According to GGA-PBEsol, BaAuO$_{2}$ (C2/m) (remark: without LO-TO splitting) has a highest Γ-point phonon frequency of 587 1/cm.